Task: estimate the r2SCAN result for Fr₄RbBr₅(010) surface in #71 (10.9 Å thick layer).
Answer: ionization potential 5.83 eV